{"compound": "a-InGaZnO4 (cooling rate 3 K/ps)", "system": "In atom (neighbours O at 2.12, 2.17, 2.20, 2.22, 2.23 and 2.29 Å; nearest metal Ga at 3.03 Å; 4.52 Å from the defect) at an O vacancy with one H 2.8 Å away (charge 0; as H on metal; the missing O was bonded to 1 Ga and 3 Zn; the metals nearest to the vacant site are Zn at 1.9 Å, In at 2.2 Å, Zn at 2.6 Å, Zn at 2.7 Å and Zn at 3.1 Å)", "method": "LAK on r2SCAN geometries", "remark": "a learned potential made the glass; it may ionize in a larger cell; this form is never the stable one in HSE06", "N_s↑ − N_s↓ in the atom's PAW sphere [electrons]": 0.003, "atomic p spin population (PAW sphere) [electrons]": 0.000, "spin-up minus spin-down d occupation in the atom's PAW sphere [electrons]": 0.000}
{"compound": "extra W atom in methyl-doped organosilicate glass (SiCOH) at one CH3 to three Si", "system": "charge +1, mean over cells", "method": "PBEsol on r2SCAN geometries", "remark": "not checked against measurements; the glass is a bond-switching model; charge or spin leaves the guest in some cells; an electronic state is unsure; a lower path may be missing; a saddle is unconfirmed", "barrier for 10 Å migration out of its deepest site [eV]": 3.13}
{"compound": "θ-TaN(0001) terminated by a full layer of NH at the sites of the next N layer", "system": "reaction N-TaCl4* + NH2 → N-TaCl3(NH2)* + Cl (ligand's substitution by a radical; following N-H* + TaCl5 → N-TaCl4* + HCl; the grafted Ta is bonded to one N of the surface), 0.89 nm² cell", "method": "transition-state theory on r2SCAN+rVV10", "remark": "not checked against measurements; its electronic state is in doubt; the products lie above the transition state", "log10 of the rate constant in s⁻¹ from the adsorbed state at 100 °C": 7.3, "log10 of the rate constant in s⁻¹ from the adsorbed state at 200 °C": 8.4, "log10 of the rate constant in s⁻¹ from the adsorbed state at 300 °C": 9.1, "log10 of the rate constant in s⁻¹ from the adsorbed state at 400 °C": 9.6}
{"compound": "monoclinic zirconia", "space_group": "No. 14", "system": "Mg-Si pair (Mg_Zr–Si_Zr), charge -1, spin 1/2, about C1 symmetry, nucleus: O with 3 Zr at 2.06 to 2.18 Å, 2.51 Å from the atom with the most spin", "method": "HSE06", "remark": "this charge is never the stable one", "¹⁷O A-tensor eigenvalue of smallest magnitude [MHz]": -2.65, "oxygen-17 hyperfine interaction tensor eigenvalue with the middle absolute value [MHz]": -3.08, "¹⁷O A-tensor eigenvalue of largest magnitude [MHz]": -45.5, "core-polarisation term of the isotropic ¹⁷O HFCC [MHz]": 11.9}